| Formula | Symmetry | System | Theory | Result |
|---|---|---|---|---|
| CdAlSbTe | R3m | temperature: 300, carriers: holes, doping: 19 | r2SCAN | ratio of the maximum p-type power factor along the best axis to the worst-axis power factor at the same carrier concentration (AMSET, 300 K) 2.2; peak p-type ZT at room temperature with an assumed lattice thermal conductivity 0.54 |
| LiCd2InSe4 | Pmn21 | temperature: 300, carriers: holes, doping: 19 | r2SCAN | ratio of the maximum p-type power factor along the best axis to the worst-axis power factor at the same carrier concentration (AMSET, 300 K) 1.1; peak p-type ZT at room temperature with an assumed lattice thermal conductivity 0.30; deformation potential E$_{def}$ of the valence band 1.3 eV; ε$_{∞}$ (AMSET input) 5.7; AMSET input static dielectric constant ε$_{0}$ 8.9 |
| chalcopyrite BeSnP$_{2}$ | - | temperature: 300, carriers: holes, doping: 19 | r2SCAN | ratio of the maximum p-type power factor along the best axis to the worst-axis power factor at the same carrier concentration (AMSET, 300 K) 1.0; peak p-type ZT at room temperature with an assumed lattice thermal conductivity 0.53; deformation potential E$_{def}$ of the valence band 2.3 eV; ε$_{∞}$ (AMSET input) 9.8; AMSET input static dielectric constant ε$_{0}$ 11.8 |
| PbHfS$_{3}$ | Pnma | temperature: 300, carriers: holes, doping: 19 | r2SCAN | ratio of the maximum p-type power factor along the best axis to the worst-axis power factor at the same carrier concentration (AMSET, 300 K) 29.3; peak p-type ZT at room temperature with an assumed lattice thermal conductivity 0.10; deformation potential E$_{def}$ of the valence band 1.8 eV; ε$_{∞}$ (AMSET input) 8.1 |
| GeS2 | P42/nmc | temperature: 300, carriers: holes, doping: 19 | r2SCAN | ratio of the maximum p-type power factor along the best axis to the worst-axis power factor at the same carrier concentration (AMSET, 300 K) 105.9; peak p-type ZT at room temperature with an assumed lattice thermal conductivity 0.83; deformation potential E$_{def}$ of the valence band 2.9 eV; ε$_{∞}$ (AMSET input) 5.6 |